Computed values

Crystal, Case, Method, Remark, Result
O vacancy near the interface of orthorhombic HfO2(100) on amorphous SiO2, "orthorhombic HfO2, 5.8 Å from interface 1, Hf CN = 3", HISS, one site in one model; the same calculation in HSE06 missed its lab check, U_eff = E(q+1) + E(q−1) − 2E(q) at q = +1 0.48 eV; U_eff = E(q+1) + E(q−1) − 2E(q) at q = 0 1.32 eV; U_eff = E(q+1) + E(q−1) − 2E(q) at q = -1 0.04 eV
near-interface V_N in a pseudomorphic Al0.5Ga0.5N/GaN(0001) heterostructure, "Al0.5Ga0.5N side of interface 1, which is the Ga-polar (0001) face of GaN, 3.5 Å in, 2 Al + 2 Ga nearest neighbours", HSE06, one site in one model; this method missed its lab check, U_eff = E(q+1) + E(q−1) − 2E(q) at q = +2 -0.20 eV; U_eff = E(q+1) + E(q−1) − 2E(q) at q = +1 2.78 eV; U_eff = E(q+1) + E(q−1) − 2E(q) at q = 0 0.27 eV
O vacancy near the interface of orthorhombic HfO2(100) on amorphous Al2O3, "0.1 Å from interface 2 on the o-HfO2 side, site with 1 Al and 2 Hf neighbours", r2SCAN, one site in one model; includes a wider rearrangement of the stack; the same calculation in HSE06 missed its lab check, U_eff = E(q+1) + E(q−1) − 2E(q) at q = -1 -0.12 eV
an N vacancy near the interface of Al2O3 on Al0.25Ga0.75N(0001), "0.9 Å into the Al0.25Ga0.75N from interface 2, the N face, (000-1), of Al0.25Ga0.75N against Al2O3, at a site bonded to 1 Al + 3 Ga", r2SCAN, one site in one model; the defect moves or rebonds away from this site; includes a wider rearrangement of the stack; not converged with the cell's size; the same calculation in HSE06 missed its lab check, U_eff = E(q+1) + E(q−1) − 2E(q) at q = +2 -0.30 eV
Si at the C site near the interface of nitrided SiO2 over 4H-SiC(11-20), "4-fold Si-coordinated site in 4H-SiC, 2.1 Å away from interface 2", TASK, one site in one model; the same calculation in HSE06 missed its lab check, U_eff = E(q+1) + E(q−1) − 2E(q) at q = +1 0.68 eV
interstitial H near Si3N4-covered polar faces of GaN, "2.5 Å from interface 2 toward the GaN bulk, N-polar GaN(000-1) in contact with Si3N4, +1 charge state bonded to 1 N, -1 charge state bonded to 2 Ga", HISS, "one site in one model; the H stays a proton, with its electrons on the stack's own atoms; the same calculation in HSE06 missed its lab check", U_eff = E(q+1) + E(q−1) − 2E(q) at q = 0 -0.49 eV
interstitial O atom in the vicinity of the a-ZrO2/a-Al2O3 interface, "interface 1, 4.3 Å into a-ZrO2, charge +2: bonded to 1 O + 2 Zr, charge -2: bonded to 3 Zr", HISS, one site in one model; its depth differs with its charge; the same calculation in HSE06 missed its lab check, U_eff = E(q+1) + E(q−1) − 2E(q) at q = 0 1.66 eV; U_eff = E(q+1) + E(q−1) − 2E(q) at q = -1 -1.13 eV
V_O defect in the interface region of GeO2 on Ge(110), "at a depth of 0.3 Å in amorphous GeO2 from interface 1, 2-fold coordinated by Ge", HSE06, one site in one model; the carrier is trapped on other atoms nearby; a charge may be bound only by the small cell; this method missed its lab check, U_eff = E(q+1) + E(q−1) − 2E(q) at q = -1 -2.92 eV
one N atom replacing one O atom in amorphous In-Ga-Zn oxide (In:Ga:Zn atomic ratio 3:1:1), site-averaged, HISS, "a learned potential made the glass; not checked against measurements, and a related check on crystals missed; a single hole may be bound too weakly", U_eff 0.17 eV
interstitial N near the interface of amorphous Al2O3 on amorphous InGaZn4O7, "1.7 Å into the amorphous InGaZn4O7 from interface 1, bonded to 1 Al + 2 O at charge +3, bonded to 1 O + 3 Zn at charge -1", HSE06, one site in one model; its depth differs with its charge; this method missed its lab check, U_eff = E(q+1) + E(q−1) − 2E(q) at q = 0 0.45 eV
interstitial hydrogen near the interface between Si3N4 and Si(111), "0.8 Å inside a-Si3N4 from interface 2, coordinated by 1 N (q = +1) or 1 Si (q = -1)", HSE06, "one site in one model; the H stays a proton, with its electrons on the stack's own atoms; this method missed its lab check", U_eff = E(q+1) + E(q−1) − 2E(q) at q = 0 0.27 eV
interstitial H near the interface of Al2O3 on cation-terminated In0.5Ga0.5As(001), "0.6 Å into the amorphous Al2O3 from interface 1, the upper cation-terminated (001) face of In0.5Ga0.5As against Al2O3, bonded to 1 O at charge +1, bonded to 1 O at charge -1", r2SCAN, "one site in one model; includes a wider rearrangement of the stack; the H stays a proton, with its electrons on the stack's own atoms; not converged with the cell's size; the same calculation in HSE06 missed its lab check", U_eff = E(q+1) + E(q−1) − 2E(q) at q = 0 -0.92 eV
amorphous In2O3 containing an O_i defect, "where at net charge 0 the defect is a peroxide dumbbell, its two O ends bound to In at 2.12/2.20 Å and 2.17/2.21 Å respectively", r2SCAN, "a learned potential made the glass; not checked against measurements, and a related check on crystals missed; a single hole may be bound too weakly; one site in one model; includes a lasting rearrangement of the glass", U_eff -0.01 eV
near-interfacial Ge_i defect in a heterostructure of HfO2/SiO2 on Si0.75Ge0.25(001) epitaxially strained to Si, "0.9 Å into the Si0.75Ge0.25 from interface 4, the lower (001) face of Si0.75Ge0.25 against SiO2, bonded to 3 O at charge +2, bonded to 2 Si at charge -1", HISS, one site in one model; its depth differs with its charge; the same calculation in HSE06 missed its lab check, U_eff = E(q+1) + E(q−1) − 2E(q) at q = +1 0.18 eV
interstitial O near the SiO2/GaN(1-100) interface, "at a depth of 0.7 Å in amorphous SiO2 from interface 1, first shell of 2 Ga + 1 Si for defect charge +2 and 1 Ga + 1 Si for -2", HISS, one site in one model; the same calculation in HSE06 missed its lab check, U_eff = E(q+1) + E(q−1) − 2E(q) at q = -1 -0.03 eV
In on P's site near the interface of pseudomorphic In0.5Ga0.5As on InP(001), "2.1 Å into the InP from interface 1, at a site bonded to 4 In", TASK, one site in one model; the same calculation in HSE06 missed its lab check, U_eff = E(q+1) + E(q−1) − 2E(q) at q = +1 0.31 eV; U_eff = E(q+1) + E(q−1) − 2E(q) at q = 0 0.35 eV; U_eff = E(q+1) + E(q−1) − 2E(q) at q = -1 0.49 eV
H interstitial near the a-Al2O3/β-Ga2O3(-201) interface, "4.2 Å inside a-Al2O3 from interface 2, coordinated by 1 O (q = +1) or 2 Al (q = -1)", TASK, one site in one model; its depth differs with its charge; the same calculation in HSE06 missed its lab check, U_eff = E(q+1) + E(q−1) − 2E(q) at q = 0 -3.42 eV
O vacancy near the interface of SiO2 on Si3N4 (model 2), "at a depth of 2.2 Å in amorphous SiO2 from interface 1, 2-fold coordinated by Si", r2SCAN, one site in one model; the same calculation in HSE06 missed its lab check, U_eff = E(q+1) + E(q−1) − 2E(q) at q = +1 -0.32 eV; U_eff = E(q+1) + E(q−1) − 2E(q) at q = 0 4.09 eV
interstitial H near Si3N4-covered polar faces of Al0.25Ga0.75N, "in amorphous Si3N4, 0.1 Å from interface 2 with N-face Al0.25Ga0.75N(000-1), bonded to 1 N in charge state +1 and to 1 Si in charge state -1", HISS, "one site in one model; includes a wider rearrangement of the stack; the H stays a proton, with its electrons on the stack's own atoms; its depth differs with its charge; the same calculation in HSE06 missed its lab check", U_eff = E(q+1) + E(q−1) − 2E(q) at q = 0 -3.33 eV
interstitial O defect in the near-interface region of an amorphous Al2O3/bixbyite In2O3(001) stack, "0.0 Å into the amorphous Al2O3 from interface 2, bonded to 2 Al + 1 O at charge +2, bonded to 4 In at charge -2", TASK, one site in one model; not converged with the cell's size; the same calculation in HSE06 missed its lab check, U_eff = E(q+1) + E(q−1) − 2E(q) at q = +1 0.24 eV
an O vacancy near the interface of SiO2 on Si(001) (model 3), "5.6 Å into the amorphous SiO2 from interface 1, at a site bonded to 2 Si", TASK, one site in one model; includes a wider rearrangement of the stack; not converged with the cell's size; the same calculation in HSE06 missed its lab check, U_eff = E(q+1) + E(q−1) − 2E(q) at q = +1 -3.85 eV
amorphous InGaZnO4 containing an O_i defect, "at a site where it rests at charge 0 as a peroxide ion, with O bonded to Ga at 1.94 Å, Ga at 2.32 Å, and O bonded to Ga at 1.89 Å, Zn at 2.27 Å, Zn at 2.36 Å", r2SCAN, "a learned potential made the glass; not checked against measurements, and a related check on crystals missed; a single hole may be bound too weakly; one site in one model", U_eff -0.61 eV
O vacancy near the interface of orthorhombic Hf0.5Zr0.5O2(100) on amorphous Al2O3, "2.1 Å from interface 1 on the o-Hf0.5Zr0.5O2 side, site with 2 Hf and 1 Zr neighbours", r2SCAN, one site in one model; the same calculation in HSE06 missed its lab check, U_eff = E(q+1) + E(q−1) − 2E(q) at q = +1 0.38 eV; U_eff = E(q+1) + E(q−1) − 2E(q) at q = 0 0.95 eV; U_eff = E(q+1) + E(q−1) − 2E(q) at q = -1 -0.30 eV
interstitial O atom in the vicinity of the a-HfO2/a-InGaZnO4 interface, "interface 1, depth 3.8 Å (a-HfO2), coordinated by 3 Hf at charge +2 and by 1 Ga, 2 Hf, 1 In at charge -2", TASK, one site in one model; the defect moves or rebonds away from this site; not converged with the cell's size; the same calculation in HSE06 missed its lab check, U_eff = E(q+1) + E(q−1) − 2E(q) at q = +1 -1.17 eV
"oxygen interstitial defect in a-In-Ga-O, In/Ga = 1/5", "site hosting a peroxo group at defect charge 0, one O having Ga neighbors at 1.97 and 2.01 Å, its partner Ga at 1.95 Å and In at 2.23 Å", HSE06 (relaxed in HSE06), "a learned potential made the glass; not checked against measurements, and a related check on crystals missed; one site in one model", U_eff -1.20 eV
"near-interface Si vacancy, SiO2 on relaxed (001) Si0.5Ge0.5", "8.9 Å from interface 2 on the Si0.5Ge0.5 side, at a site with 2 Ge and 2 Si nearest neighbours", TASK, one site in one model; a nearby site is lower; a lower state of another sort isn't counted; not converged with the cell's size; the same calculation in HSE06 missed its lab check, U_eff = E(q+1) + E(q−1) − 2E(q) at q = -2 0.82 eV
a Si vacancy near the interface of Al2O3 on Si(001), "0.4 Å into the Si from interface 2, the lower (001) face of Si against Al2O3, at a site bonded to 2 O + 2 Si", TASK, one site in one model; includes a wider rearrangement of the stack; the carrier is trapped on other atoms nearby; its rebonding leaves an atom further out short of a bond; not converged with the cell's size; the same calculation in HSE06 missed its lab check, U_eff = E(q+1) + E(q−1) − 2E(q) at q = +1 0.06 eV; U_eff = E(q+1) + E(q−1) − 2E(q) at q = 0 0.92 eV